| formula | space group | case | method | remark | result |
|---|---|---|---|---|---|
| ZrTiS4 | P21/m | neutral S vacancy (next to 1 Ti and 2 Zr), 24-atom cell, from the pure elements | PET-OMat-S (machine-learned potential) | - | defect formation energy 1.9 eV |
| Al2PAs | R3m | Sn substituting for Al (next to 3 As and 1 P), 1 in 14 | PBEsol | - | lattice constant a 3.951 Å; lattice constant c 19.46 Å; mean distance from the doped site to its 4 nearest neighbours 2.572 Å; change in volume per atom 0.999 % |
| MoW2Ge2Si4 | Imm2 | (010)-oriented surface, 9.8 Å film | PBE | - | surface energy 2.2 J/m² |
| TiZr2Hf3N6 | C2/m | (100)-oriented surface, 14.2 Å film | PBE | doubtful: it includes the strain energy of another functional's geometry | surface energy 2.7 J/m² |
| Pb3STe2 | P-3m1 | (10-10)-oriented surface, 7.8 Å film | PBEsol | - | ionization potential 4.7 eV |
| SnGeSSe | Pmc2_1 | 2D form, 1 layer | GLLB-SC | - | mean electron mass 0.55 electron masses |
| ordered Sn0.75Si0.25 | P-4m2 | - | PET-OMAD-S (machine-learned potential) | - | highest zone-centre vibration of the computed cell 311.0 cm⁻¹; energy of mixing from Si and Sn in the Fd-3m structure 96.58 meV/atom |
| Cd5SeTe4 | R3m | - | PBEsol | - | lattice constant a 4.543 Å; lattice constant c 55.55 Å |